We ran r²SCAN+D3(BJ)-ATM on the (10-10) surface plane of rhombohedral ordered Sc2AgIn0.5Al0.5 (space group R-3m) (t_film = 5.6 Å) (remark: doubtful: it includes the strain energy of another functional's geometry) and found that its surface energy γ is 1.49 J/m2. We ran HSE06 on the (10-10) surface of Al2C (space group P63/mmc) (13.5 Å film) (remark: doubtful) and found that its calculated E_gap is 0.30 eV.